Calculated properties

Within RPBE against the same mixture relaxed again, rhombohedral CuZnS2 (R3m) (compare: mixture) is found to have an energy in RPBE above the mixture of its competing phases of 43 meV per atom.
Within RPBE against the same mixture relaxed again, orthorhombic InAlO3 (Pnma) (compare: mixture) is found to have an energy in RPBE above the mixture of its competing phases of 76 meV per atom.
Within RPBE against the same mixture relaxed again, NiGeO3 (P21/c) (compare: mixture) is found to have an energy in RPBE above the mixture of its competing phases of -2 meV per atom.
hexagonal C14H3F4 (P-6) (compare: mixture) was studied in RPBE against the same mixture relaxed again, where its energy in RPBE above the mixture of its competing phases equals 51 meV per atom.